Calculated properties

* yttrium lead bismuth oxide YPb2BiO6 (C2/m), at the lattice parameters of YPb2SbO6: DFT-r2SCAN (remark: without LO-TO splitting) maximum zone-center phonon frequency (no LO-TO splitting) 720 cm^-1
* Hg4S2SeTe (I-42m): DFT (LDA) (remark: without LO-TO splitting) maximum zone-center phonon frequency (no LO-TO splitting) 264 cm^-1
* Ga2AlBP4 (P-42m), on the lattice of Ga2AlBAs4: DFT (LDA) (remark: without LO-TO splitting) maximum zone-center phonon frequency (no LO-TO splitting) 501 cm^-1
* Ga2In2PSb3 (P3m1), -1.6% [0001] uniaxial strain: DFT-PBEsol (remark: without LO-TO splitting) maximum zone-center phonon frequency (no LO-TO splitting) 307 cm^-1
* Pb2AlTaO6 (Fm-3m), at 6 GPa: GAM (remark: without LO-TO splitting) maximum zone-center phonon frequency (no LO-TO splitting) 803 cm^-1
* Al3InP2As2 (R3m), +2% biaxial strain parallel to (0001): DFT-PBEsol (remark: without LO-TO splitting) maximum zone-center phonon frequency (no LO-TO splitting) 437 cm^-1
* tungsten aluminum germanide W4AlGe (I422), at the lattice parameters of Ta4AlGe: DFT-PBEsol (remark: without LO-TO splitting) maximum zone-center phonon frequency (no LO-TO splitting) 412 cm^-1
* NbTiMn4 intermetallic (F-43m), at the lattice parameters of HfTiMn4: DFT-r2SCAN (remark: doubtful; without LO-TO splitting) maximum zone-center phonon frequency (no LO-TO splitting) 370 cm^-1
* Cu2CaSiSe4 (I-42m), at the lattice parameters of CaCu2SiS4: DFT-r2SCAN (remark: without LO-TO splitting) maximum zone-center phonon frequency (no LO-TO splitting) 487 cm^-1
* WRu2Zn (Fm-3m), at 7.5 GPa: DFT-PBEsol (remark: without LO-TO splitting) maximum zone-center phonon frequency (no LO-TO splitting) 258 cm^-1
* hafnium selenide Hf2Se (P63/mmc): BEEF-vdW (remark: without LO-TO splitting) maximum zone-center phonon frequency (no LO-TO splitting) 207 cm^-1
* Ti2Ru3Ga intermetallic (P4/mmm): MACE-MPA-0 (machine-learned potential) (remark: without LO-TO splitting) maximum zone-center phonon frequency (no LO-TO splitting) 315 cm^-1
* VFeCoIn intermetallic (F-43m): SevenNet-l3i5 (machine-learned potential) (remark: not the ground state; without LO-TO splitting) maximum zone-center phonon frequency (no LO-TO splitting) 228 cm^-1
* lead iron niobium oxide Pb2FeNbO6 (P4/mmm): DFT-PBEsol (remark: doubtful; without LO-TO splitting) maximum zone-center phonon frequency (no LO-TO splitting) 595 cm^-1
* Ga2Rb2SiGe (P-6m2): DFT-HSE06 (remark: without LO-TO splitting) maximum zone-center phonon frequency (no LO-TO splitting) 360 cm^-1
* antiperovskite SnCa3O, under biaxial strain of +1.5% in the (111) plane, other dimensions fixed: DFT-PBEsol (remark: without LO-TO splitting) maximum zone-center phonon frequency (no LO-TO splitting) 280 cm^-1
* Sr2STe (P4/mmm), at the lattice parameters of Ba2STe: DFT-HSE06 (remark: without LO-TO splitting) maximum zone-center phonon frequency (no LO-TO splitting) 130 cm^-1
* Nb4CuIn intermetallic (I422): DFT-r2SCAN (remark: without LO-TO splitting) maximum zone-center phonon frequency (no LO-TO splitting) 279 cm^-1
* WTa3 intermetallic (Cmmm): DFT-HSE06 (remark: without LO-TO splitting) maximum zone-center phonon frequency (no LO-TO splitting) 171 cm^-1
* CuInGeS4 (I-4), +3% biaxial strain in the (100) plane, other dimensions held: DFT-PBEsol (remark: without LO-TO splitting) maximum zone-center phonon frequency (no LO-TO splitting) 359 cm^-1
* Al6InP6As (R3m), at the lattice parameters of GaAl6P6As: PET-MAD-S 1.6 (machine-learned potential) (remark: without LO-TO splitting) maximum zone-center phonon frequency (no LO-TO splitting) 493 cm^-1
* BiSbS3 (Pmn21): r2SCAN+D3(BJ) (remark: without LO-TO splitting) maximum zone-center phonon frequency (no LO-TO splitting) 326 cm^-1
* InGaAlP3 (P63mc): DFT-r2SCAN (remark: without LO-TO splitting) maximum zone-center phonon frequency (no LO-TO splitting) 455 cm^-1
* LuYPSbO8 (I-4m2): DFT-r2SCAN (remark: without LO-TO splitting) maximum zone-center phonon frequency (no LO-TO splitting) 1028 cm^-1